DFT results

crystal  space group  system  method  remark  CBM effective mass [m_e]
HfSSe  -  two-dimensional structure  LDA  -  0.34
Sn2ZrHfO6  P4/mmm  -  r2SCAN  doubtful  0.27
Sn2CO6  C222  at 3 GPa  PBE  -  0.41
TiSiO4 (titanium orthosilicate)  C2221  on the lattice of GeSiO4  PBE  -  2.74
ZnCdSSe  R3m  -  GLLB-SC  -  0.14
Ga4P3As  Amm2  -  PBE  -  0.33
Hf2GeO6  P-3m1  -  optB88-vdW  doubtful  0.88
GaVO4 (gallium vanadate)  Cmmm  -  PBEsol  -  0.72
Zr2HfSn3O9  Cmmm  -  PBEsol  doubtful  0.34
AlGaN2  Pmn21  -3% biaxial strain in the (100) plane  PBEsol  -  0.27
GaCuSTe  I212121  -1.6% biaxial strain in the (010) plane  PBE  doubtful: the gap is so narrow that the bands may be inverted  0.06
Ta2ScLaS8  Cm  -  r2SCAN+rVV10  doubtful  0.57